Calculated properties

PBEsol+D3 run on BiSbSe2Te (space group #160) finished: electron band mass = 0.12 m_0
DFT-PBE run on Ba2O12PbSrTi4 (space group #8) finished: electron band mass = 0.84 m_0
DFT-PBEsol run on O8PbSiZr2 (space group #119) finished: electron band mass = 0.73 m_0
PBE+D3 run on CdMgO5Zn3 (space group #8) finished: electron band mass = 0.15 m_0